Within Boltzmann equation in r2SCAN, HfMoO$_{4}$ (Cmmm, No. 65) is found to have a relative coherence contribution to the lattice thermal conductivity at 600 K (BTE, r2SCAN) of 6.00 % and an average phonon linewidth-to-frequency ratio at 600 K from the Boltzmann transport equation with r2SCAN of 4.30 %.
Within DFT (r2SCAN), HoNiSb$_{2}$ (P4/nmm, No. 129) is found to have a median-to-maximum ratio of the plasma frequencies along the three principal axes of 1, a solar absorption efficiency of a flat surface of 39 %, a T$_{vis}$ (daylight, 10 nm thick film) of 37 %, a −ε′/ε″ (633 nm) of 0.28, a 633 nm reflectivity of 49 % and a polarization-dependent reflectance difference (633 nm) of 29 points.
Within Boltzmann equation in r2SCAN, In$_{2}$O$_{3}$ (Pbcn, No. 60) is found to have a relative coherence contribution to the lattice thermal conductivity at 300 K (BTE, r2SCAN) of 3.59 %, a ratio of largest to smallest principal lattice thermal conductivity at 300 K from the phonon Boltzmann equation at the r²SCAN level of 1.02, a lowest directional κ$_{L}$ at 300 K (r2SCAN, phonon BTE) of 11.70 W m⁻¹ K⁻¹, an average phonon linewidth-to-frequency ratio at 300 K from the Boltzmann transport equation with r2SCAN of 1.89 % and a r2SCAN direction-averaged lattice thermal conductivity κ$_{L}$ at 300 K of 11.82 W m⁻¹ K⁻¹. As measured, In2O3 (Ia-3) has a thermal conductivity of 10 W/(m K) (300 K).
Ti$_{4}$CN$_{3}$ (R$\bar{3}$m, No. 166) was studied in anisotropic Eliashberg theory in r2SCAN, where its anisotropic Eliashberg T$_{c}$ (r2SCAN) equals 6.4 K.
YRh$_{2}$Si (311) (Fm$\bar{3}$m, No. 225) was studied in DFT (r2SCAN) (remark: perhaps lowered by a distortion), where its specific surface energy equals 0.99 J/m2.
SrCo2B2 (I4/mmm) was studied in DFT (r2SCAN), where its shear modulus of elasticity equals 75 GPa and its Young's modulus E equals 184 GPa.
Li$_{2}$ZnSe$_{2}$ (P3m1, No. 156) was studied in DFT (r2SCAN), where its net spin moment equals 0.00 μB per atom.
LiMnP2O7 (P21) (element: P, hole: whole) was studied in r2SCAN, with a whole hole, where its P K-edge E$_{0}$ (first inflection, FCH) equals 2151.6 eV, its energy of the first absorption maximum at the phosphorus K edge in the full-core-hole (FCH) approximation equals 2152.51 eV, its absorption cross-section at the first P K-edge peak with a full core hole equals 0.604 Mb and its position of the phosphorus K-edge absorption maximum in the full core-hole (FCH) approximation equals 2152.5 eV.